[optB88-vdW] Ti₂Ir₃Sn₂ (space group #160), (112̄0) surface plane, slab thickness = 8.8 Å: mean density of states in a window of roughly ±0.2 eV centred on EF = 0.534 states/eV per atom
[DFT (PBEsol)] TaMn₂B₄ (space group #71), (010) surface plane, slab thickness = 7.8 Å: mean density of states in a window of roughly ±0.2 eV centred on EF = 0.497 states/eV per atom, electron spin polarization in an energy window around EF = -7.23 %, largest on-site spin moment = 2.377 Bohr magnetons
[DFT (r2SCAN)] CoPt₂Cu (space group #123): mean density of states in a window of roughly ±0.2 eV centred on EF = 0.662 states/eV per atom, average electron speed at the Fermi level = 4.864 10⁵ m/s, electron spin polarization in an energy window around EF = -49.50 %, largest on-site spin moment = 2.205 Bohr magnetons
[optB88-vdW] MgSc₂B₆, film, in (101̄0) orientation,, t_film ≈ 14 Å, surface ∥ parent {11-20}_hex, Y replacing the outermost Sc: mean density of states in a window of roughly ±0.2 eV centred on EF = 0.227 states/eV per atom
[r²SCAN+rVV10+SOC] Ca₂Pd₂Bi (space group #127): mean density of states in a window of roughly ±0.2 eV centred on EF = 0.438 states/eV per atom
[DFT (PBEsol)] VSn (space group I4/mmm), (001) surface, 14.8 Å film: mean density of states in a window of roughly ±0.2 eV centred on EF = 0.624 states/eV per atom
[DFT (PBEsol)] Y₂InP (space group #166), (112̄0) surface plane, slab thickness = 5.8 Å: mean density of states in a window of roughly ±0.2 eV centred on EF = 0.912 states/eV per atom
[DFT (r2SCAN)] Ag7Cu2 (space group C2/m), (100) surface, 17.3 Å film: mean density of states in a window of roughly ±0.2 eV centred on EF = 0.281 states/eV per atom